[r2SCAN+SOC] Nb1 Ti9 Zn2 [P4/mmm, No. 123]: electronic density of states near the Fermi level (within about 0.4 eV) = 1.228 states/eV per atom
[r²SCAN] Mn1 Se8 Ti4 [I-4m2, No. 119], neutral Mn-on-Ti antisite, 26-atom cell: electronic density of states near the Fermi level (within about 0.4 eV) = 0.439 states/eV per atom, spin polarization around the Fermi energy = 67.88 %, total magnetic moment per cell = 16.97 μ_B, largest local spin magnetic moment μ_spin = 4.304 μ_B
[HSE06] Al3 Cu8 [C2/m, No. 12], Pb incorporated on the Al sublattice (next to 1 Al and 11 Cu), 16.7% Pb: electronic density of states near the Fermi level (within about 0.4 eV) = 0.213 states/eV per atom
[r2SCAN+rVV10] Co1 Ni1 Pt2 [Pmm2, No. 25], neutral Co-site vacancy, 32-atom cell: electronic density of states near the Fermi level (within about 0.4 eV) = 0.914 states/eV per atom, spin polarization around the Fermi energy = -59.86 %, total magnetic moment per cell = 27.26 μ_B, largest local spin magnetic moment μ_spin = 2.220 μ_B
[vdW-DF2] V4W5 [I4/mmm]: electronic density of states near the Fermi level (within about 0.4 eV) = 0.805 states/eV per atom
[r2SCAN+SOC] A15 Ta3Au, Ti incorporated on the Au sublattice, 1 in 8: electronic density of states near the Fermi level (within about 0.4 eV) = 0.950 states/eV per atom
[r²SCAN] Cu2 Sn1 Te3 [Cm, No. 8], S incorporated on the Te sublattice (next to 3 Cu and 1 Sn), 1 in 15: electronic density of states near the Fermi level (within about 0.4 eV) = 0.175 states/eV per atom
[HSE12s] dinickel germanide [P63/mmc, No. 194], Mo incorporated on the Ge sublattice, 1 in 12: electronic density of states near the Fermi level (within about 0.4 eV) = 0.360 states/eV per atom
[r2SCAN+D3(BJ)-ATM+SOC] Ag1 Al7 La2 [P-4m2, No. 115]: electronic density of states near the Fermi level (within about 0.4 eV) = 0.324 states/eV per atom
[optB86b-vdW] Ir3 V1 Y2 [R-3m, No. 166], neutral Y-on-Ir antisite, 24-atom cell: electronic density of states near the Fermi level (within about 0.4 eV) = 0.648 states/eV per atom
[GGA-PBEsol] Ca3PtZn3 [P-1]: electronic density of states near the Fermi level (within about 0.4 eV) = 0.599 states/eV per atom
[r2SCAN+rVV10] Ni1 Zn6 [Cmcm, No. 63], Al incorporated on the Zn sublattice (next to 2 Ni and 7 Zn), 1 in 24: electronic density of states near the Fermi level (within about 0.4 eV) = 0.246 states/eV per atom